First-principles data

Formula; Symmetry; Theory; Volume [Å³/atom]
GdNbSe4; C2/c; SevenNet-l3i5 (machine-learned potential); 26